DFT results

| compound | theory | remark | thermodynamic threshold (T = 0 K) [eV] |
|---|---|---|---|
| electron-impact ion-pair formation from gas-phase MoH6 giving rearranged MoH5⁺ and H⁻ | ωB97M-V//ωB97X-D3(BJ) | not checked against measurements | 9.14 |
| gas-phase dissociative ionization e⁻ + MoCl4(OEt) → MoCl3(OEt)⁺ + Cl + 2 e⁻ | r2SCAN-D4//ωB97X-D3(BJ) | not checked against measurements | 10.35 |
| gas-phase reaction e + Bi(SH) → Bi⁺ + SH + 2e | B2GP-PLYP-D3(BJ)//ωB97X-D3(BJ) | not checked against measurements; an atom's spin-orbit lowering may be too small | 9.50 |
| the gas-phase ion-pair formation e⁻ + SiMe3(O2CH) → SiMe3⁺ + O2CH⁻ + e⁻ | PBE0-D3(BJ)//ωB97X-D3(BJ) | not checked against measurements | 7.99 |
| gas-phase dissociative electron attachment e⁻ + SiCl4(PMe3) → SiCl3(PMe3)⁻ (as loosely held pieces) + Cl | B2GP-PLYP-D3(BJ)//ωB97X-D3(BJ) | not checked against measurements | 1.68 |
| gas-phase ion-pair formation e⁻ + PMe2 → PMe⁺ + CH3⁻ + e⁻ | CCSD(T)//ωB97X-D3(BJ) | not checked against measurements | 11.67 |
| gas-phase dissociative ionization e⁻ + InCl(NEt2) → In(NEt2)⁺ + Cl + 2 e⁻ | PBE0-D3(BJ)//ωB97X-D3(BJ) | not checked against measurements | 9.15 |
| gas-phase dissociative ionization e⁻ + ZrMeCl → ZrCl⁺ + CH3 + 2 e⁻ | r2SCAN-D4//ωB97X-D3(BJ) | not checked against measurements; a ground state's spin is unsure | 9.56 |